| formula | space group | system | theory | remark | result |
|---|---|---|---|---|---|
| copper | Fm-3m | diffusion of interstitial fluorine | RPBE on rescaled r²SCAN geometries | not checked against measurements | migration barrier for 3D diffusion without ZPE correction 0.16 eV; 3D diffusion barrier with r2SCAN zero-point correction 0.14 eV |
| cubic diindium trioxide | - | Cu_In, charge -1, spin 1/2, on the In site with 6 O at a mean 2.19 Å, about C2 symmetry | hybrid DFT (HSE06) | - | spin population summed over all Cu atoms 0.76 electrons; spin population summed over all In atoms 0.00 electrons; spin population summed over all O atoms 0.24 electrons |
| isolated slab with 2 metal-atom layers built from bulk non-polar Pbcn ZrO2 in the (111) orientation | - | indexed on a 5.0 × 5.6 × 5.2 Å cell, bare | r²SCAN+rVV10 | not checked against measurements; the Pbcn crystal isn't quite a minimum; it may have no barrier to the lower form; only metastable | cation layer 1 effective coordination number (layers numbered from the surface, mean of top and bottom) 4.8 |
| HCOO(a) → HCO(a) + O(a) on the Rh(111) facet | - | - | r²SCAN+rVV10//rev-vdW-DF2 | not checked against measurements; the slab's lower magnetic state isn't used | reaction energy at infinite separation of the adsorbed species 0.28 eV |
| Sn at the Σ5 (210)[001] symmetric tilt grain boundary in fcc Ir | - | substituting for Ir, 1.21 solute atoms per nm² | PBEsol + Landauer transport | the same calculation in r2SCAN missed its lab check on pure metals' clean boundaries; may not be converged | increase in resistance-area product over the clean boundary 0.067 fΩ m²; resistance-area product 0.515 fΩ m²; electron reflection coefficient R (mean) 51.5 %; conductance per area from the Landauer formula 1.001 ×10¹⁵ S/m² |
| Bi adatom on free-standing O-doped 1H-WSe2 monolayer (one upper-face Se replaced by O) | - | where it lands from below | r²SCAN+rVV10 | - | Bader effective charge of Bi, positive for electron loss 0.07 e; m_Hirshfeld(Bi) 2.68 μ_B; total magnetization 3 μ_B; nearest-neighbor Bi–Se distance 3.68 Å |
| slab model of the monoclinic Hf0.5Zr0.5O2 (-111) surface (P21/c, free-standing, 5 cation layers) | - | Hf and Zr in alternate planes, with 4 × (O replaced by NH) on each face per 44 Å² cell | r²SCAN+rVV10 | not checked against measurements; sensitive to the arrangement of H; the k-mesh can miss a band edge | ionization energy of the surface with the higher vacuum level 4.89 eV; ionization energy (IE) on the side with the lower vacuum energy 4.46 eV; higher-vacuum-level-side electron affinity 1.30 eV; electron affinity χ at the face with the lower vacuum level 0.87 eV; calculated VBM–CBM gap (counting any surface states) 3.6 eV |
| alpha-quartz SiO2(0001) bearing 9.7 geminal silanol groups per square nanometer | - | O atom (bonded to O and Si of the surface) of adsorbed atomic O, coverage 0.70 per nm² | r²SCAN ΔSCF on r²SCAN+rVV10 geometries | not checked against measurements; at best metastable, as a reacted form is lower; a bond of the surface opens; less sure, as electrons probably drifted into a level that the hole pulls down | O 1s binding energy shift relative to O bonded to 2 H in gas-phase H2O -0.94 eV; O 1s BE shift due to final-state effects, referenced to O with 2 bonded H neighbors in H2O vapor -3.00 eV |
| an antiparallel bilayer of PtS2 on GaS in AbbA CbA stacking | - | sites lettered from the bottom, anions in capitals, strained to a common lattice | r²SCAN+rVV10 | not checked against measurements | calculated VBM–CBM gap 1.7 eV |
| bilayer SnSe2 in antiparallel alignment as it slides from the AbC AcB to the AbC BaC configuration | - | at -4% biaxial strain, sites lettered from the bottom, anions in capitals | optB86b-vdW | not checked against measurements; sensitive to the choice of valence shells | line energy of a shear domain wall in the Frenkel-Kontorova model 0.750 eV/nm; tensile domain wall energy (Frenkel-Kontorova model) 1.275 eV/nm; tensile DW width (FK model) 6.25 nm |
| gallium monoarsenide | - | vacancy-assisted diffusion of substitutional zirconium on gallium sites, path: the lowest for long-range travel, charge -2 | DFT (r2SCAN) | - | diffusion energy barrier 2.04 eV |
| regular network Si-O bond near the interface of a-InGaZnO4 with an a-SiO2 overlayer | - | 0.4 Å into the amorphous InGaZnO4 from interface 1, total charge 0, reaction: among the atoms of Si-O + a free H atom, a step that breaks In-O, In-O and Zn-O and forms In-O, Zn-O, Zn-O and O-H | r²SCAN+rVV10 + transition-state theory with a kT/h prefactor | one path at one site in one model; a more direct path may be much lower; not checked against measurements | log₁₀ of the forward reaction rate (s⁻¹) including zero-point energy at 125 °C 10.1; log₁₀ of the forward reaction rate (s⁻¹) including zero-point energy at 400 °C 11.5 |
| wurtzite Al0.75Sc0.25N with Y on 16.7% of the cation sites | - | (0001) film at 0% biaxial strain, one quasi-random Al28Sc12Y8N48 cell | r²SCAN+rVV10 | - | mean Bader charge on Al atoms 2.49 e; mean Bader charge on Y atoms 1.97 e; mean Bader charge on Sc atoms 1.88 e; mean Bader charge on N atoms -2.25 e |
| a bilayer of α-In2Se3-type In2S3 (fourfold side down) in AbBcA AcCbA stacking | - | sites lettered from the bottom, anions in capitals | HSE06-D3(BJ) on r²SCAN+rVV10 geometries | not checked against measurements; a layer's own planes slip at some shifts, so it may keep its form only by symmetry; sensitive to the layer spacing, which this method didn't relax | energy relative to AbBcA BaAcB stacking 134.83 meV per unit cell |
| amorphous In-Zn-O with In:Zn = 5:1 | - | O atom (bonded to 3 In and 1 Zn; 3.53 Å from the defect) at interstitial H (charge -1; as a hydroxyl; nearest metals In at 2.5 Å, In at 2.6 Å, In at 2.6 Å, In at 2.7 Å and In at 3.0 Å) | DFT (r2SCAN) | such values missed their lab check; a learned potential made the glass; it may ionize in a larger cell; metals trap two of the electrons, and in HSE06 such forms are almost never as stable as charge +1; includes a lasting rearrangement of the glass | oxygen-17 quadrupolar coupling C_Q 3.04 MHz; electric field gradient asymmetry parameter 0.57 |
| hafnium diphosphide | Pnma | r2SCAN structure, axes b < a < c | LAK | - | ballistic conductance per unit area across the (001) plane 0.0775 ×10¹⁵ S/m²; ballistic conductance per unit area across the (100) plane 0.148 ×10¹⁵ S/m²; ballistic conductance per unit area across the (010) plane 0.116 ×10¹⁵ S/m²; ballistic conductance per unit area across the (110) plane 0.130 ×10¹⁵ S/m²; ballistic conductance per unit area across the (101) plane 0.131 ×10¹⁵ S/m²; ballistic conductance per unit area across the (011) plane 0.114 ×10¹⁵ S/m² |
| β-trisilicon tetranitride | - | H_i–O_i center, charge +1, C1 symmetry, local vibrational mode: the highest of 2, mainly a stretch of O-H | DFT (r2SCAN) | - | Δω_harm (H→D at the defect) -944.8 cm-1; H/D wavenumber ratio in the harmonic approximation on deuteration of the defect 1.373; ν_harm(¹⁸O) − ν_harm(¹⁶O) for isotopic substitution of the defect O -11.4 cm-1 |
| decomposition of adsorbed CCC to adsorbed C2 and adsorbed atomic carbon on Co/Si-terminated CoSi(100) | - | - | optB88-vdW//rev-vdW-DF2 | not checked against measurements; the surface itself rearranges | reaction energy at infinite separation of the adsorbed species 0.63 eV |
| gas-phase reaction MoO2F2 + SiH3N(CH3)2 → MoO2(N(CH3)2)F + SiH3F | - | - | ωB97X-D3(BJ) | - | r_Mo–N (new bond in product 1) 1.90 Å; Mayer bond order (MBO) of the newly formed Mo–N bond in the first product 1.02; q_Hirshfeld(Mo) in product 1 0.97 e; interatomic distance R(Si-F) of the newly created bond in the second product 1.61 Å; Mayer bond order between the newly bonded Si and F atoms in the second product 1.06; charge on the silicon centre in the second product by Hirshfeld partitioning 0.43 e |
| uncoated TiN(100) substrate | - | ordered monolayer of the phosphonic acid C11H25O3P (R-PO(OH)2 → RPO3H* + ½ H2, R = undecyl), 3.74 molecules per nm², 1 per cell | optB88-vdW on rev-vdW-DF2 geometries | not checked against measurements | ΔE_rxn per molecule (vs uncoated surface + gas, negative if favourable) -4.45 eV |
| P substituting for Al at the coincidence interface of NiAl(110) with Si-terminated 3C-SiC(111) | - | one solute atom per 1.16 nm², matched at 10:14 surface cells, rotated by 10.9°, SiC strained by 1.4% and -0.6% | DFT (r2SCAN) | not checked against measurements; an idealized interface, with no sites tried inside the SiC | impurity segregation energy at the most favourable site with respect to a substitutional lattice site in bulk NiAl (negative = exothermic) -1.26 eV |
| the gas-phase ion-pair formation e⁻ + iPrCp → C5H4⁻ (SMILES [C]1C=CC=C1) + iPr⁺ + e⁻ | - | parent molecule: isopropylcyclopentadienyl radical | B2GP-PLYP-D3(BJ)//ωB97X-D3(BJ) | not checked against measurements | thermodynamic threshold energy at 0 K 9.87 eV |
| ethylenediamine-assisted hydrolysis of the Ge–Si bond in Ge(SiH3)(OH)2-SiH3 (SiGe cluster model) in aqueous solution | - | 3 further explicit waters, etchant at 1 mol/L, associative path | LC-ωPBE-D3(BJ)/SMD//B3LYP-D4 | this method missed its lab check | Gibbs free energy of association of the separated reactants into the reactant complex at 25 °C 11.5 kJ mol⁻¹; G_rel of the 1st intermediate (adduct, T = 25 °C, referenced to separated reactants) 44.1 kJ mol⁻¹; G(TS2) − G(separated reactants) for the Ge–Si bond-breaking step at 25 °C 103.2 kJ mol⁻¹; ΔG of the second intermediate vs. separated reactants (bond broken, new group bound to the center, 25 °C) 96.6 kJ mol⁻¹; Gibbs free energy change at 25 °C from the isolated reactants to the third transition state (transfer of hydrogen) 97.5 kJ mol⁻¹; ΔG(separated reactants → product complex) at 25 °C -6.7 kJ mol⁻¹ |
| In–Sb bond cleavage in InCl2(H2O)-SbH2 (a cluster model of InSb) by HBr in aqueous solution | - | 3 further explicit waters, etchant at 1 mol/L, its parts already together, a path on which the metal first binds the new group | ωB97M-V/C-PCM//B3LYP-D4 | this method missed its lab check; the change with temperature is unreliable; the metal has fewer neighbors than in many solids, so may react far more easily than its film; the metal may hold too few waters; ωB97M-V's barriers on metals are below measured ones | per-bond log10 TST rate (rate in s⁻¹) for 1 M preassociated etchant at T = 80 °C -0.8 |